Ba5Nb2O10 (space group Cmc21); r2SCAN meta-GGA; mean atomic volume: 17.1 A^3/atom